Task: estimate the DFT-r2SCAN result for Sb$_{2}$InSn (space group P4/mmm) ((001) biaxial strain, ε = -2%).
Answer: strain perpendicular to the (001) plane 0.564 %